Q: What does GGA-PBEsol give for Ba2RuPdZn (space group Imm2) (on the lattice of Ca2RuPdZn)?
A: The DOS near EF (about ±0.2 eV) is 0.332 states/eV per atom.

Q: What does r²SCAN give for Ir21B6Sn2 (space group Fm-3m) (at 20 GPa)?
A: The DOS near EF (about ±0.4 eV) is 0.582 states/eV per atom.

Q: What does M06-SX give for Sc2H2FBr3 (space group No. 156) (+4.5% shear deformation between [11-20] and [0001])?
A: The calculated bandgap energy is 4.4 eV.

Task: estimate the r²SCAN result for ordered Sn3.5Ge2.5Pb (space group No. 8).
Answer: crystal density 6.069 g cm⁻³, ⟨dNN⟩ 2.658 Å, lattice constant a 14.83 Å, b 4.446 Å, cell parameter along the c axis 13.43 Å and ∠(a, c) of the conventional cell 96.18 degrees

Q: What does DFT-LDA give for cubic perovskite potassium manganese trichloride (pressure: 4 GPa)?
A: The total magnetic moment per atom is 0.0 μB per atom.

Task: estimate the HSE06+D3 result for FeNb2S6 (iron niobium sulfide) (space group No. 8) (uniaxial strain ε = +0.8% along [010]) (remark: doubtful).
Answer: conduction-band effective mass 0.82 m_0

Task: estimate the WC result for Rb2AgCoCl6 (rubidium silver cobalt chloride) (space group No. 164).
Answer: mh* (harmonic average over directions) 2.854 m_0

Task: estimate the HSE result for MoMnGaC (molybdenum manganese gallium carbide) (space group No. 164) (remark: doubtful).
Answer: softest optical mode frequency at q = 0 (negative if unstable) 84.60 cm^-1